DFT results

We ran PBEsol on ordered Ta0.5Nb0.5As0.5P0.5 (space group Pc, monoclinic) (+1% equibiaxial strain in (010)) and found that its energy relative to the unstrained cell is 4.473 meV/atom and its mean in-plane stress, positive in tension is 4.298 GPa.

When ordered Mg0.4Cd0.6S0.2Se0.8 (space group R3m, rhombohedral) (+1.5% equibiaxial strain in (0001)) is calculated with PET-MAD-S 1.6 (machine-learned potential), the energy relative to the unstrained cell is 3.262 meV/atom and the mean in-plane stress, positive in tension is 1.284 GPa.

We ran r2SCAN on β-cristobalite SiO2 (space group I-42d, tetragonal) (+1% uniaxial strain parallel to [100]) and found that its energy relative to the unstrained cell is 0.049 meV/atom and its uniaxial stress, positive in tension is 0.624 GPa.

When Cr2Ta2C3 (space group C2/m, monoclinic) (+2% equibiaxial strain in (010)) is calculated with SevenNet-l3i5 (machine-learned potential), the energy relative to the unstrained cell is 10.25 meV/atom and the mean in-plane stress, positive in tension is 7.439 GPa.